First-principles data

| formula | theory | remark | work of adhesion W_ad for rigid separation [J m-2] |
|---|---|---|---|
| AlTi/SiO2 | r2SCAN meta-GGA | a learned potential made the glass | 1.198 |
| Sc3Mo/SiO2 | r2SCAN meta-GGA | a learned potential made the glass; the effective work function missed its lab check | 2.962 |